First-principles data

In3AsTeSe2 [Cm]; r²SCAN+rVV10; occupied Se 4p band center relative to the valence band maximum -2.38 eV
AcRbS2 [#166]; r²SCAN+rVV10; occupied S 3p band center relative to the valence band maximum -0.76 eV
NpBa2RbS5 [#71]; r²SCAN+rVV10; occupied Np 5f band center relative to the valence band maximum -1.36 eV; sulfur 3p occupation number per atom 4.9; occupied S 3p band center relative to the valence band maximum -2.01 eV
ScAuBaSe3 [#11]; r²SCAN+rVV10; occupied Se 4p band center relative to the valence band maximum -2.89 eV
Na2TlIrCl8 [P2/m]; r²SCAN+rVV10; occupied Cl 3p band center relative to the valence band maximum -2.94 eV
Ga2BaAs2 [#14]; r²SCAN+rVV10; occupied As 4s band center relative to the valence band maximum -10.21 eV; arsenic 4p occupation number per atom 4.0; occupied As 4p band center relative to the valence band maximum -2.34 eV
AlY9Ge3S21 [#146]; r2SCAN; occupied S 3p band center relative to the valence band maximum -2.17 eV
Tl2KAsCl6 [#148]; r²SCAN+rVV10; occupied As 4s band center relative to the valence band maximum -8.91 eV; arsenic 4p occupation number per atom 2.2; chlorine 3p occupation number per atom 5.4; occupied Cl 3p band center relative to the valence band maximum -1.99 eV
NpHIBr [#160]; r²SCAN+rVV10; occupied I 5p band center relative to the valence band maximum -2.60 eV; bromine 4p occupation number per atom 5.2; occupied Br 4p band center relative to the valence band maximum -3.78 eV
SnK8P4 [#227]; r²SCAN+rVV10; occupied P 3p band center relative to the valence band maximum -0.73 eV
InCr5Se8 [Cm]; r2SCAN; occupied Se 4p band center relative to the valence band maximum -3.06 eV
Cu2BaSiSe4 [#23]; r²SCAN+rVV10; occupied Se 4p band center relative to the valence band maximum -3.72 eV
Tl2Hg2PdCl8 [C2/m]; r²SCAN+rVV10; occupied Pd 4d band center relative to the valence band maximum -1.55 eV; chlorine 3p occupation number per atom 5.4; occupied Cl 3p band center relative to the valence band maximum -2.61 eV
Ca2GeTe4 [Pnma]; r²SCAN+rVV10; occupied Te 5p band center relative to the valence band maximum -1.57 eV
CsAgYBr6 [C2]; r²SCAN+rVV10; occupied Br 4p band center relative to the valence band maximum -1.71 eV
CrCeBa3S6 [#167]; r²SCAN+rVV10; occupied Cr 3d band center relative to the valence band maximum -3.39 eV; sulfur 3p occupation number per atom 5.1; occupied S 3p band center relative to the valence band maximum -3.39 eV
Al2Rb3As3 [#11]; r²SCAN+rVV10; occupied As 4p band center relative to the valence band maximum -1.72 eV
K2GeSe4 [#14]; r²SCAN+rVV10; occupied Se 4p band center relative to the valence band maximum -1.82 eV
ordered SnTe0.25S0.75 [#6]; r²SCAN+rVV10; occupied Te 5p band center relative to the valence band maximum -2.99 eV; sulfur 3p occupation number per atom 4.6; occupied S 3p band center relative to the valence band maximum -3.58 eV
K2Au2ThSe4 [C2/m]; r²SCAN+rVV10; occupied Th 5f band center relative to the valence band maximum -1.86 eV; selenium 4p occupation number per atom 4.7; occupied Se 4p band center relative to the valence band maximum -2.93 eV
K2Yb2BiSb [P4mm]; r²SCAN+rVV10; occupied Sb 5p band center relative to the valence band maximum -2.33 eV
Au3SbS3 [#14]; r²SCAN+rVV10; occupied S 3p band center relative to the valence band maximum -3.87 eV
Nb4AlTe4Se4 [#216]; r²SCAN+rVV10; occupied Te 5p band center relative to the valence band maximum -2.68 eV; selenium 4p occupation number per atom 4.3; occupied Se 4p band center relative to the valence band maximum -3.25 eV
Ag2ScAlSe4 [Pmn21]; r²SCAN+rVV10; occupied Se 4p band center relative to the valence band maximum -2.60 eV